Computed values

According to r2SCAN ΔSCF on r2SCAN+rVV10 geometries, an O atom (bonded to C and Ti; accepting 2 H bonds from O; one of 4 alike) of intact adsorbed Ti(OiPr)4 on hydroxyl-covered (0001) face of alpha-Al2O3 bearing 15.3 bridged OH groups per square nanometre (surface concentration Γ = 0.73 nm⁻²) (remark: not checked against measurements) has a core-level O 1s binding-energy shift (relative to O bonded to C and Ti in gaseous Ti(OiPr)4) of -0.73 eV, an initial-state part of the O 1s shift (relative to O bonded to C and Ti in gaseous Ti(OiPr)4) of 0.11 eV and a final-state (screening) part of the O 1s shift (relative to O bonded to C and Ti in gaseous Ti(OiPr)4) of -0.84 eV.

According to HSE06 ΔSCF on r2SCAN+rVV10 geometries, an O atom (bonded to Mo) of intact adsorbed MoOCl4 on silanol-terminated α-quartz SiO2(0001) slab (geminal SiOH: 9.7 nm⁻²) (surface concentration Γ = 0.70 nm⁻²) (remark: not checked against measurements; less sure, as electrons probably drifted into a level that the hole pulls down) has a core-level O 1s binding-energy shift (relative to O bonded to Mo in gaseous MoOCl4) of -0.94 eV.

At the PBEsol ΔSCF on HSE06 geometries level, an O atom (bonded to 1 H at 1.00 Å, 1 Zn at 1.87 Å and 1 In at 2.03 Å; bonded to the added H; 5.1 Å into the amorphous InGaZnO4 from the interface) at W on Ga's site with added H (charge +4; 5.9 Å into the amorphous InGaZnO4 from the interface) in a stack of model 2 of an amorphous SiO2 film on amorphous InGaZnO4 (remark: atoms' shifts narrowly missed their lab check; one small model of the interface; includes a wider rearrangement of the stack) shows a core-level O 1s binding-energy shift (relative to the mean line inside the amorphous InGaZnO4 without the defect) of 1.55 eV, an initial-state part of the O 1s shift (relative to the mean line inside the amorphous InGaZnO4 without the defect) of 0.89 eV and a final-state (screening) part of the O 1s shift (relative to the mean line inside the amorphous InGaZnO4 without the defect) of 0.66 eV.

According to HSE06 ΔSCF, an O atom (bonded to 1 Si at 1.63 Å and 2 Hf at 2.20 to 2.26 Å; 2.9 Å from the defect's centre; 0.4 Å into the amorphous SiO2 from the SiO2/HfO2 interface nearest the channel's lower face) at interstitial O (charge -2; 0.8 Å into the amorphous HfO2 from the SiO2/HfO2 interface nearest the channel's lower face) in a stack of HfO2/SiO2 on Si(110) (remark: atoms' shifts narrowly missed their lab check; one small model of the interface; includes a wider rearrangement of the stack) has a core-level O 1s binding-energy shift (relative to the same atom without the defect) of -1.00 eV.

According to HSE06 ΔSCF on r2SCAN geometries, the point defect F_O in HZO (HfZrO4) (Pc) (polar orthorhombic phase, Hf and Zr in alternate (001) planes, charge +1, on the O site with 2 Hf at 2.04 to 2.13 Å and 1 Zr at 2.17 Å, atom: O with 2 Hf at 2.11 to 2.14 Å and 2 Zr at 2.17 to 2.30 Å, 4.2 Å from the defect) (remark: such values missed their lab check) has a core-level O 1s binding-energy shift (relative to the same site in the perfect crystal) of 0.38 eV and a core-level O 1s binding-energy shift (relative to the mean over O's sites in the perfect crystal) of 0.61 eV.

At the r2SCAN ΔSCF level, an O atom (neighbours Ga at 1.86 Å (which has 4 O), Ga at 1.93 Å (5 O), Ga at 1.99 Å (4 O); 2.18 Å from the defect) at an O vacancy holding one H (charge -1; as H on metal; the missing O was bonded to 3 Ga; nearest metals Ga at 1.9 Å, Ga at 1.9 Å, Ga at 2.3 Å, Zn at 3.2 Å and Ga at 3.3 Å) in amorphous Ga-Zn oxide (Ga:Zn = 2:1) (remark: not checked against measurements; a learned potential made the glass; metals trap two of the electrons, and in HSE06 such forms are almost never as stable as charge +1; without the cell's charged background, about 0.2 eV higher per unit of positive charge) shows a core-level O 1s binding-energy shift (relative to its element's mean in the defect-free film) of 0.58 eV.

At the r2SCAN ΔSCF level, the O atom (of those within 4 Å) whose 1s level changes most at an O vacancy holding one H (charge +1) in amorphous In-Ga-Zn-O (In:Ga:Zn = 3:1:2) (remark: not checked against measurements; a learned potential made the glass; without the cell's charged background, about 0.2 eV higher per unit of positive charge; some sites aren't minima in HSE06; some sites include a lasting rearrangement of the glass) shows a core-level O 1s binding-energy shift (relative to its element's mean in the defect-free film, mean over 19 sites) of -0.03 eV, a core-level O 1s binding-energy shift (relative to its element's mean in the defect-free film, lowest of 19 sites) of -0.83 eV and a core-level O 1s binding-energy shift (relative to its element's mean in the defect-free film, highest of 19 sites) of 0.71 eV.

According to LAK ΔSCF on r2SCAN geometries, a hydroxyl's O at interstitial H (charge -1; with two electrons trapped on metals) in amorphous In-Ga mixed oxide with a molar In-to-Ga ratio of 1:1 (remark: a learned potential made the glass; without the cell's charged background, about 0.2 eV higher per unit of positive charge; some sites may ionize in a larger cell; some sites aren't minima in HSE06; most sites include a lasting rearrangement of the glass; most sites are probably less stable than at charge +1) has a core-level O 1s binding-energy shift (relative to its element's mean in the defect-free film, mean over the 3 sites where it's bonded to 1 In and 2 Ga) of 1.28 eV.

According to PBEsol ΔSCF on r2SCAN+rVV10 geometries, an O atom (in Cl2MoO2; bonded to Mo, and to Si of the surface) of reacted MoO2Cl2 (turned into Cl3MoO2 (with Cl from the slab, on Si)) on (2×1)-reconstructed Si(100) surface with each dimer atom capped by one Cl (surface concentration Γ = 0.85 nm⁻²) (remark: not checked against measurements; other products may be lower; less sure, as electrons probably drifted into a level that the hole pulls down) has a core-level O 1s binding-energy shift (relative to O bonded to Mo in gaseous MoO2Cl2) of -1.86 eV.

At the PBEsol ΔSCF on r2SCAN+rVV10 geometries level, an O atom (bonded to C, and to Zn of the surface) of intact adsorbed CoCp(CO)2 on InGaZnO4 (amorphous, bare surface) (surface concentration Γ = 0.86 nm⁻²) (remark: not checked against measurements; one small patch, and a learned potential made the glass; a bond of the surface opens) shows a core-level O 1s binding-energy shift (relative to O bonded to C in gaseous CoCp(CO)2) of -1.76 eV.

According to PBEsol ΔSCF on HSE06 geometries, an O atom (bonded to 2 Si at 1.60 to 1.67 Å with an angle of 148°; 3.4 Å from the defect's centre; 1.6 Å into the amorphous SiO2 from the interface at the C face (000-1) of 4H-SiC) at interstitial C (charge -1; spin moment 1 μB; 0.4 Å into the amorphous SiO2 from the interface at the C face (000-1) of 4H-SiC) in a stack of 4H-SiC with SiO2 films on its polar faces (model 3) (remark: atoms' shifts narrowly missed their lab check; one small model of the interface; the mean of any spin-split line; a lower structure may be missing) has a core-level O 1s binding-energy shift (relative to the same atom without the defect) of -1.25 eV.

At the HSE06 ΔSCF on r2SCAN+rVV10 geometries level, an O atom (bonded to C, and to Hf of the surface; O-C 1.17 Å, O-surface Hf 2.48 Å; one of 2 alike) of intact adsorbed Mo(CO)6 on pristine monoclinic HfO2(-111) (surface concentration Γ = 0.76 nm⁻²) (remark: not checked against measurements) shows a core-level O 1s binding-energy shift (relative to O bonded to C in gaseous hexacarbonylmolybdenum) of -1.74 eV.

At the PBEsol ΔSCF on HSE06 geometries level, an O atom (bonded to 2 Hf at 1.92 to 1.94 Å with an angle of 152°; 1.1 Å into the amorphous HfO2 from the interface) in a stack of amorphous SiO2 capped with amorphous HfO2 (remark: atoms' shifts narrowly missed their lab check; one small model of the interface) shows a core-level O 1s binding-energy shift (relative to the mean line inside the amorphous HfO2) of -0.54 eV, an initial-state part of the O 1s shift (relative to the mean line inside the amorphous HfO2) of -0.62 eV and a final-state (screening) part of the O 1s shift (relative to the mean line inside the amorphous HfO2) of 0.08 eV.

According to PBEsol ΔSCF on HSE06 geometries, an O atom (bonded to 2 Si at 1.63 to 1.64 Å with an angle of 138°; 3.4 Å from the defect's centre; 0.1 Å into the Si from the interface) at a Si dangling bond (backed by three Si, a centre of the Pb family) (charge -1; 1.1 Å into the Si from the interface) in a stack of SiO2 on (001) silicon (model 4) (remark: atoms' shifts narrowly missed their lab check; one small model of the interface; includes this model's interface dipole) has a core-level O 1s binding-energy shift (relative to the mean line inside the amorphous SiO2 without the defect) of -1.72 eV, an initial-state part of the O 1s shift (relative to the mean line inside the amorphous SiO2 without the defect) of -0.44 eV and a final-state (screening) part of the O 1s shift (relative to the mean line inside the amorphous SiO2 without the defect) of -1.28 eV.

At the HSE06 ΔSCF on r2SCAN geometries level, the (H_i–V_O) defect complex in monoclinic zirconia (P2_1/c) (charge +1, on the O site with 3 Zr at 2.05 to 2.16 Å, atom: O with 4 Zr at 2.14 to 2.33 Å, 2.4 Å from the defect) (remark: such values missed their lab check; the H fills the vacancy) shows a core-level O 1s binding-energy shift (relative to the same site in the perfect crystal) of 0.41 eV and a core-level O 1s binding-energy shift (relative to the mean over O's sites in the perfect crystal) of 0.66 eV.

At the r2SCAN ΔSCF level, the point defect N_O in rhombohedral lanthanum aluminate (R-3c) (charge -1, atom: O with 2 Al at 1.89 to 1.92 Å and 4 La at 2.52 to 2.84 Å, 3.8 Å from the defect) (remark: such values missed their lab check) shows a core-level O 1s binding-energy shift (relative to the perfect crystal) of -0.18 eV, an initial-state part of the O 1s shift (relative to the perfect crystal) of -0.19 eV and a final-state (screening) part of the O 1s shift (relative to the perfect crystal) of 0.01 eV.